First-principles data

Crystal  Symmetry  Case  Theory  Atomic volume [Å³/atom]
CaSe2  #139  -  PET-MAD-S 1.6+D3(BJ) (machine-learned potential)  26.1
Si4CGe3  #38  -  PET-OMat-S (machine-learned potential)  18.6
ordered Mg0.25Cd0.75S  #38  under uniaxial strain of -1.5% in the [001] direction  PET-OMat-S (machine-learned potential)  25.3
ordered In0.5Ga0.5Se0.5Te0.5  #187  -  PBEsol+D3(BJ)  27.8